DFT results

1. Ge2As2Te5 (P-3m1, trigonal), substitutional tin impurity at the germanium site (SnGe), 1 out of 8: MS0 (remark: doubtful: it includes the strain energy of another functional's geometry) substitution energy -0.2 eV
2. HgGa2Se3Te (P1): CAM-B3LYP calculated maximum bandgap in the neighbourhood of the Fermi energy 3.971 eV, calculated energy gap between occupied and unoccupied states 3.971 eV